Computed values

PBEsol gives Mn2RuC6N6 (P-31m, no. 162) a maximum spin magnetic moment on a single atom of 4.180 Bohr magnetons.

LDA gives the (100) ZrPd3 surface (I4/mmm, no. 139) (d_slab = 4.0 Å) an electronic density of states near the Fermi level (within about 0.2 eV) of 0.790 states/eV per atom.

PET-OMAD-S (machine-learned potential) gives a neutral Ta vacancy (site 2 of 2) in ZrTa3C4 (R-3m) (32-atom cell, from the pure elements) an E_form of 4.85 eV.

r²SCAN predicts that the (100) surface of AgGaO2 (Pna21) (10.9 Å film) has a mean nearest-neighbour (NN) spacing of 1.916 angstrom, a slab thickness between the outermost nuclei of 9.761 angstrom and a shortest interatomic distance d_min of 1.775 angstrom.